compound  space group  theory  dNN(Si–F) [angstrom]  dNN(Ag–F) [angstrom]  dNN(Cs–F) [angstrom]
CsAgSiF6  P312, trigonal  r2SCAN  1.70  2.45  3.00